First-principles data

RbInSbH in P3m1, trigonal, fixed RbGaSbH cell by DFT-PBEsol (remark: doubtful) → mean clamped-ion dielectric constant 8.311, directionally averaged long-wavelength refractive index 2.883